{"formula": "trigonal BeCd₃S₂Se₂", "sg": "P3m1", "xc": "GGA-PBEsol", "remark": "without LO-TO splitting", "maximum zone-center phonon frequency (no LO-TO splitting) [1/cm]": 575}
{"formula": "orthorhombic CaCeO₇Zr₂", "sg": "Imma", "case": "(100) biaxial strain, ε_∥ = +3%, ε_⊥ = 0", "xc": "GGA-PBE", "remark": "doubtful", "elastic strain energy [meV per atom]": 23.33}
{"formula": "MgAu4S6", "sg": "R-3m", "xc": "GGA-PBE", "ΔH_f [eV atom⁻¹]": -0.19}
{"formula": "tetragonal O₅ReY₂", "sg": "P4/n", "xc": "GGA-PBEsol", "average electron effective mass [m_e]": 0.87}
{"formula": "hexagonal BiC₂Nb", "sg": "P6₃mc", "xc": "PET-OMAD-S+D3(BJ) (machine-learned potential)", "remark": "doubtful: it relaxed to a cell whose proportions differ from the given one's by over 8%", "ΔH_f [eV atom⁻¹]": 0.89}
{"formula": "tetragonal Cu₂MgTe₄Ti", "sg": "I4̄", "xc": "PET-MAD-S 1.6 (machine-learned potential)", "modulus of rigidity (Hill average) [GPa]": 11.02, "polycrystalline Young's modulus (Hill) [GPa]": 30.80, "elastic stiffness c11 [GPa]": 60.52, "elastic stiffness c12 [GPa]": 46.03, "elastic stiffness c13 [GPa]": 45.64, "elastic stiffness c33 [GPa]": 56.99}
{"formula": "HfAl", "sg": "P4/mmm", "case": "on the lattice of TiAl", "xc": "GGA-PBEsol", "softest optical mode frequency at q = 0 (negative if unstable) [1/cm]": 273.6}
{"formula": "rhombohedral As₂B₃In₂N₃", "sg": "R3m", "case": "at a pressure of 3 GPa", "xc": "r²SCAN+rVV10", "a [Å]": 2.985, "unit cell dimension c [Å]": 48.41, "crystallographic density D_x [g cm⁻³]": 6.051, "nearest-neighbor distance averaged over all atoms [Å]": 1.810, "shortest B–neighbor distance in the first coordination shell [Å]": 1.497, "maximum distance from B to its first-shell neighbors [Å]": 1.802}